DFT results

* Li6CS [P-6m2], +3% biaxial strain in the (0001) plane: DFT (PBE) N(E) within ~0.2 eV of EF 0.096 states/eV per atom, strain-induced change in total energy 7.020 meV atom⁻¹, mean biaxial stress (tension positive) 3.008 GPa
* Cd2SSe [R3m]: DFT (PBEsol) frequency of the lowest Γ-point optical mode (negative values denote imaginary frequencies) 37.90 cm⁻¹
* FeAs2CrP6 [C2/c]: DFT (PBE) volume 16 Å³/atom
* Sn5Si3 [P3m1]: PET-OMAD-S (machine-learned potential) bulk elastic modulus 50 GPa